Calculations on LuNbO4 (lutetium orthoniobate) [P2_1/c] with SevenNet-0 (machine-learned potential) yield a G_VRH of 77.47 GPa, a Young's modulus (Voigt–Reuss–Hill average) of 202.6 GPa, a ν (Hill average) of 0.308, a longitudinal sound velocity vl (polycrystalline) of 6.297 km/s, a speed of sound (shear waves, polycrystal) of 3.318 km/s and an elastic Debye temperature θD of 469.1 K.
Calculations on Ir3CoTi2 [R-3m] with LDA yield a computed bandgap of 0.00 eV.
Calculations on hexagonal zinc monoselenide with mBJ yield a computed min. direct gap of 2.921 eV. When it is measured, the band gap is 2.8 eV (wurtzite, 300 K, direct).
With r²SCAN, we obtain for Sn8Cu2AuAg [I4/mmm] an E_form of 0.07 eV per atom.
With optB88-vdW, we obtain for AgCuY2C [P4/mmm] a mean density of states in a window of roughly ±0.2 eV centred on EF of 0.730 states/eV per atom.
With r²SCAN, we obtain for AlBi2O4F [C2/m] an electron effective mass of 0.67 m0.
With PBEsol, we obtain for AlP (aluminum monophosphide) [P4_2/mnm] (uniaxial strain ∥ [001]: +3%) a lowest ω_opt(Γ) (< 0 if imaginary) of 38.68 1/cm, a mean κ_lat (T = 300 K) of 39.72 W m-1 K-1, a lattice thermal conductivity κ⊥ (normal to c) at 300 K of 32.85 W m-1 K-1, a lattice thermal conductivity κL along c at 300 K of 53.47 W m-1 K-1 and a mean phonon thermal conductivity κph at 300 K, excluding phonon-isotope scattering of 39.72 W m-1 K-1. Measurements on unstrained AlP (F-43m) find a thermal conductivity of 90 W/(m K) (300 K). Measurements on unstrained AlP (cubic, F-43m) find a thermal conductivity of 92 W/(m K). Measurements on unstrained AlP (zincblende, F-43m) find a thermal conductivity of 90 W/(m K) (298 K).
With PBEsol, we obtain for SrHN [I4mm] a V/N of 14.0 Å^3/atom.